ordered Al0.25In0.75N (space group Pm-3m, #221); PBE+D3 (remark: doubtful: the cell and its end members may not have kept one structure); energy of mixing from AlN and InN in the Fm-3m structure: 197.0 meV/atom
AlInN2 (space group P4/mmm); WC (remark: doubtful: it includes the strain energy of another functional's geometry); energy of mixing from AlN and InN in the Fm-3m structure: 283.6 meV/atom
ordered Al0.75In0.25N (space group Pm-3m, #221); PET-OMat-S (machine-learned potential); energy of mixing from AlN and InN in the Fm-3m structure: 258.6 meV/atom